First-principles data

* bcc W(110) / 1 atomic plane of hcp Ti(0001) / bcc W(110) junction, listed from the bottom up, matched at 15:14:15 surface cells, strained by up to 1.3%, close-packed rows parallel: r²SCAN (remark: this method missed its lab check; an idealized interface; a layer is distorted or partly rebuilt) work of adhesion between the Ti and the upper W 5.47 J/m2
* amorphous Al<sub>2</sub>O<sub>3</sub> with a surface OH density of 7.2 nm⁻², C atom (bonded to H and 2 C, and to Al of the surface) of intact adsorbed MgCp2, coverage 0.90 per nm²: HSE06 ΔSCF on r2SCAN+rVV10 geometries (remark: its lab check passed, but had no case like this; one small patch, and a learned potential made the glass; the surface is metastable, as it has a lower form; partly dissociated, with a bond stretched by over 18%; a bond of the surface opens) C 1s core-level binding energy (CLBE, from the surface's pre-adsorption vacuum level, aligned to one measured peak) 288.40 eV
* one added water molecule (whole or as two hydroxyls) in amorphous In-Ga-Zn oxide (In:Ga:Zn = 5:1:6), at a site beside a void where it rests at charge 0 as two hydroxyls, with O bonded to Zn at 2.06 Å, In at 2.23 Å, In at 2.42 Å, and O bonded to Zn at 1.93 Å, Zn at 1.98 Å, Zn at 2.13 Å, Fermi level at the conduction band minimum, against water vapour: r²SCAN (remark: a learned potential made the glass; not checked against measurements, and a related check on crystals missed; without dispersion; one site in one model) charged-state formation energy (q = 0) -1.73 eV
* α-quartz SiO<sub>2</sub> in P3<sub>2</sub>21, substitutional aluminum on the silicon site, charge 0, spin 1/2, about C1 symmetry, nucleus: Al with 4 O at 1.69 to 1.83 Å, part of the defect, 1.83 Å from the atom with the most spin: DD-PBE0 on HSE06 geometries (remark: HSE06, which gave the structure, may spread the hole too far; the isotropic part lacks core polarization) isotropic ²⁷Al HFCC -21.4 MHz, ²⁷Al dipolar hyperfine coupling b (A<sub>∥</sub> = a<sub>iso</sub> + 2b) 1.14 MHz
* the reaction CH3CNCH3* → CH3NCCH2* + H* on Ru(10-11): rev-vdW-DF2 transition-state C–H bond length for the bond being broken 1.58 angstrom, modulus of the imaginary harmonic frequency of the transition structure on a rigid slab 848 cm⁻¹, net charge on the adsorbate at the saddle point (Bader partitioning) -0.58 e, zero-point energy contribution to the forward activation barrier -0.14 eV
* MoO<sub>2</sub>Cl adspecies on the Si termination of Mo<sub>3</sub>Si(110): detailed balance with unit sticking on r2SCAN+rVV10//rev-vdW-DF2 (remark: the same calculation in rev-vdW-DF2 missed its lab check on binding energies) log10(k<sub>d</sub>/s⁻¹) for desorption at 200 °C -28.4, log10(k<sub>d</sub>/s⁻¹) for desorption at 300 °C -20.2, log10(k<sub>d</sub>/s⁻¹) for desorption at 400 °C -14.5
* a free-standing (101) film of 5 cation layers cut from tetragonal (P42/nmc) HfO2, indexed on a 3.6 × 3.6 × 5.2 Å cell, in-plane lattice relaxed, with areas as cut, bare: r2SCAN+rVV10 (remark: not checked against measurements; the film left that phase as it relaxed, and what it became depends on the search) cation layer 1 effective coordination number (layers numbered from the surface, mean of top and bottom) 6.4, cation layer 2 effective coordination number (layers numbered from the surface, mean of top and bottom) 6.7, cation layer 3 effective coordination number (layers numbered from the surface, mean of top and bottom) 6.7
* the aqueous equilibrium [Fe(H2O)6]²⁺ + C6H4N3⁻ ⇌ [Fe(C6H4N3)(H2O)5]⁺ + H2O, ligand, in any protonation state: benzotriazole: r2SCAN-D4/SMD//B3LYP-D4 with 12 explicit outer waters (remark: the same calculation in ωB97M-V/SMD missed its lab check; the method's mean absolute error on like measurements is 1.9 log units) log K for binding at 25 °C 5.0
* shorted MIM structure with rhodium-terminated RhAl(001) plates and a (001)-oriented P4mm BaTiO<sub>3</sub> insulator, 17 cation planes thick, ending in TiO2, CsCl-type RhAl strained to fit the film, abrupt single-domain model: r2SCAN+rVV10 (remark: this method missed its lab check; the electrode is strained by up to 5.7%; carriers spilled into the film in r2SCAN+rVV10, so barriers and fields reflect a pinned band edge, not the interface; includes any change in the interface's bonding) Δφ<sub>Bn</sub> on switching P from pointing toward the electrode to pointing away from it 0.51 eV, electron barrier change ΔΦ<sub>n</sub> upon switching, scaled to the thick-film limit (polarization away from the electrode minus toward it) 0.65 eV, effective charge-screening length l<sub>eff</sub> 0.084 angstrom
* CH<sub>3</sub>I adsorbate on Ir(111): RPBE//rev-vdW-DF2 (remark: the same calculation in rev-vdW-DF2 missed its lab check on binding energies) harmonic Gibbs free energy of adsorption at 10 Pa and 200 °C 0.88 eV, harmonic Gibbs free energy of adsorption at 10 Pa and 300 °C 1.10 eV, harmonic Gibbs free energy of adsorption at 10 Pa and 400 °C 1.32 eV
* CoSi<sub>2</sub> in Fm-3m, substitutional tin on the silicon site: RPBE on r2SCAN geometries (remark: not checked against measurements) solution energy of Sn relative to bulk Sn and bulk Si 1.66 eV
* H diffusion into the stepped Mo(321) surface, 1.8 H atoms/nm², from its most stable site up to 2.15 Å deep to that 2.15 to 4.3 Å deep: BEEF-vdW on rescaled rev-vdW-DF2 geometries effective barrier for the overall process, ZPE not included 0.21 eV
* individual molybdenum atom adsorbed on the (100) surface of copper under an equibiaxial compressive strain of 1.5%: transition-state theory on RPBE with r2SCAN+rVV10's prefactor (remark: not checked against measurements) rate constant k<sub>hop</sub>(25 °C) per path, easiest direction 210000 s⁻¹, rate constant k<sub>hop</sub>(100 °C) per path, easiest direction 5.7e+06 s⁻¹, rate constant k<sub>hop</sub>(250 °C) per path, easiest direction 2.4e+08 s⁻¹, rate constant k<sub>hop</sub>(400 °C) per path, easiest direction 1.9e+09 s⁻¹
* Ru2Al3 in I4/mmm, interstitial N, most stable site, N next to 2 Al and 4 Ru: r²SCAN nearest N–Al separation 1.85 angstrom, nearest N–Ru separation 2.15 angstrom, distance between the N atom and the closest Al site of the perfect lattice 1.54 angstrom
* a-SiCN:H (21 at.% H, Si<sub>46</sub>N<sub>32</sub>C<sub>26</sub>H<sub>28</sub>), one Kr atom: transition-state theory on rev-vdW-DF2 on r2SCAN+rVV10 geometries (remark: not checked against measurements; the glass is a bond-switching model; uncertain by an order of magnitude or more; a real film may be far more permeable) base-10 logarithm of the dilute-gas permeability P in mol/(m s Pa) at 25 °C, median across 5 cells -75.0, base-10 logarithm of the dilute-gas permeability P in mol/(m s Pa) at 200 °C, median across 5 cells -52.6, base-10 logarithm of the dilute-gas permeability P in mol/(m s Pa) at 400 °C, median across 5 cells -41.3
* reaction of adsorbed AlH<sub>3</sub>F with adsorbed TiF<sub>3</sub> to give adsorbed TiHF<sub>3</sub> and adsorbed AlH<sub>2</sub>F on Al-terminated γ-TiAl(110): harmonic transition-state theory on RPBE//rev-vdW-DF2 (remark: a bond is so stretched that an adsorbate may be little more than its pieces; the barrier may be far too high, as the path may not begin at the reactant's lowest pose; the path may not begin at the reactant's pose) log10(k<sub>rev</sub>/s⁻¹) at 300 °C, per site at unit coverages 5.2